First-principles data

r2SCAN + SOC predicts that Y₂Ag₂TeSe₃ [Cm, No. 8] has an intrinsic electron or hole concentration at 600 K of 8.5e+14 cm⁻³ and an intrinsic electron or hole concentration at 900 K of 5.8e+16 cm⁻³.

r2SCAN + SOC gives InGa₃N₄ [P4̄3m, No. 215] an intrinsic electron or hole concentration at 900 K of 1.2e+16 cm⁻³.

r2SCAN + SOC predicts that MgSb4Se7 [C2/m] (remark: The undoped crystal's own electrons and holes change the coefficient by 10 μV/K or more up to 10¹⁸ per cm³ at 600 K and up to 10¹⁹ at 900 K, and the second set's often at heavier doping and lower temperature too. Those values, of which some even have their sign reversed, hang on the gap, and on giving electrons and holes the same relaxation time. r2SCAN usually makes a gap too narrow. HSE06 gives these bands a gap of 0.58 eV) has an intrinsic electron or hole concentration at 300 K of 1.2e+15 cm⁻³, an intrinsic electron or hole concentration at 600 K of 4.3e+17 cm⁻³ and an intrinsic electron or hole concentration at 900 K of 4.6e+18 cm⁻³.

r2SCAN + SOC predicts that Ba₂Sr₂As₂O [I4/mmm, No. 139] (remark: The undoped crystal's own electrons and holes change the coefficient by 10 μV/K or more up to 10¹⁸ per cm³ at 900 K, and the second set's often at heavier doping and lower temperature too. Those values hang on the gap, and on giving electrons and holes the same relaxation time. r2SCAN usually makes a gap too narrow. HSE06 gives these bands a gap of 1.07 eV) has an intrinsic electron or hole concentration at 600 K of 8e+15 cm⁻³ and an intrinsic electron or hole concentration at 900 K of 2.6e+17 cm⁻³.

r2SCAN + SOC predicts that Y₄SnTe₄ [C2/m, No. 12] (remark: The undoped crystal's own electrons and holes change the coefficient by 10 μV/K or more up to 10²⁰ per cm³ at 300 K, up to 10²⁰ at 600 K and up to 10²⁰ at 900 K, and the second set's often at heavier doping and lower temperature too. Those values, of which some even have their sign reversed, hang on the overlap, and on giving electrons and holes the same relaxation time. r2SCAN can close a real gap. HSE06 gives these bands no gap) has an intrinsic electron or hole concentration at 300 K of 1.1e+20 cm⁻³, an intrinsic electron or hole concentration at 600 K of 1.3e+20 cm⁻³ and an intrinsic electron or hole concentration at 900 K of 1.7e+20 cm⁻³.

r2SCAN + SOC gives In₅S₅Br [Pmn2₁, No. 31] an intrinsic electron or hole concentration at 900 K of 3e+16 cm⁻³.

r2SCAN + SOC gives Ga₃AsTe₂Se [Cm, No. 8] (remark: The undoped crystal's own electrons and holes change the coefficient by 10 μV/K or more up to 10¹⁸ per cm³ at 900 K, and the second set's often at heavier doping and lower temperature too. Those values hang on the gap, and on giving electrons and holes the same relaxation time. r2SCAN usually makes a gap too narrow. HSE06 gives these bands a gap of 1.31 eV) an intrinsic electron or hole concentration at 600 K of 4.4e+15 cm⁻³ and an intrinsic electron or hole concentration at 900 K of 2e+17 cm⁻³.

HSE06 + SOC gives TiSb₂ [I4/mcm, No. 140] an intrinsic electron or hole concentration at 300 K of 4.2e+20 cm⁻³, an intrinsic electron or hole concentration at 600 K of 4.9e+20 cm⁻³ and an intrinsic electron or hole concentration at 900 K of 6.2e+20 cm⁻³.

r2SCAN + SOC predicts that TbH₃ [P3̄c1, No. 165] (remark: The undoped crystal's own electrons and holes change the coefficient by 10 μV/K or more up to 10¹⁹ per cm³ at 300 K, up to 10¹⁹ at 600 K and up to 10²⁰ at 900 K, and the second set's often at heavier doping and lower temperature too. Those values hang on the gap, and on giving electrons and holes the same relaxation time. r2SCAN can close a real gap. In the DFT code and without spin-orbit coupling, HSE06 gives these bands a gap of 0.27 eV) has an intrinsic electron or hole concentration at 300 K of 4.5e+18 cm⁻³, an intrinsic electron or hole concentration at 600 K of 1.3e+19 cm⁻³ and an intrinsic electron or hole concentration at 900 K of 2.5e+19 cm⁻³.

r2SCAN + SOC gives Zr3Pt4Sb4 [I-42m] (remark: The undoped crystal's own electrons and holes change the coefficient by 10 μV/K or more up to 10¹⁸ per cm³ at 900 K, and the second set's often at heavier doping and lower temperature too. Those values hang on the gap, and on giving electrons and holes the same relaxation time. HSE06 gives these bands a gap of 1.31 eV) an intrinsic electron or hole concentration at 600 K of 2.5e+15 cm⁻³ and an intrinsic electron or hole concentration at 900 K of 2.1e+17 cm⁻³.

HSE06 + SOC predicts that Fe(C4H4N8)(SCN)2·2H2O [P-1] (remark: The electrons are so heavy that they may hop rather than move in bands, which the calculation assumes) has an intrinsic electron or hole concentration at 900 K of 1.9e+16 cm⁻³.

HSE06 + SOC gives CuAlGeSe4 [I-4] an intrinsic electron or hole concentration at 900 K of 6.9e+14 cm⁻³.

HSE06 + SOC gives NaSnP [P6₃mc, No. 186] an intrinsic electron or hole concentration at 600 K of 4.7e+15 cm⁻³ and an intrinsic electron or hole concentration at 900 K of 2.4e+17 cm⁻³.

r2SCAN + SOC predicts that wurtz-stannite AgCd2GaSe4 [Pmn21] (remark: The undoped crystal's own electrons and holes change the coefficient by 10 μV/K or more up to 10¹⁸ per cm³ at 900 K, and the second set's often at heavier doping and lower temperature too. Those values hang on the gap, and on giving electrons and holes the same relaxation time. r2SCAN usually makes a gap too narrow. HSE06 gives these bands a gap of 1.46 eV) has an intrinsic electron or hole concentration at 600 K of 1.3e+15 cm⁻³ and an intrinsic electron or hole concentration at 900 K of 6.4e+16 cm⁻³.

r2SCAN + SOC gives chalcopyrite CdSnAs₂ (remark: The undoped crystal's own electrons and holes change the coefficient by 10 μV/K or more up to 10¹⁹ per cm³ at 300 K, up to 10¹⁹ at 600 K and up to 10²⁰ at 900 K, and the second set's often at heavier doping and lower temperature too. Those values, of which some even have their sign reversed, hang on the gap, and on giving electrons and holes the same relaxation time. r2SCAN usually makes a gap too narrow. HSE06 gives these bands a gap of 0.25 eV) an intrinsic electron or hole concentration at 300 K of 3.5e+17 cm⁻³, an intrinsic electron or hole concentration at 600 K of 1.7e+18 cm⁻³ and an intrinsic electron or hole concentration at 900 K of 4.6e+18 cm⁻³.

HSE06 + SOC gives Sn₂Sb₂Te₅ [P3̄m1, No. 164] an intrinsic electron or hole concentration at 300 K of 8.4e+16 cm⁻³, an intrinsic electron or hole concentration at 600 K of 2.8e+18 cm⁻³ and an intrinsic electron or hole concentration at 900 K of 1.4e+19 cm⁻³.